DFT results

Zr₄NiIrGe₂Si₂ (space group Cm, No. 8) by r2SCAN -> theoretical density 8.041 g cm⁻³, mean nearest-neighbor separation 2.533 Å, length of lattice vector a 10.18 Å, lattice parameter b 3.929 Å, c lattice constant 9.604 Å, angle β between the conventional lattice vectors a and c 118.5 °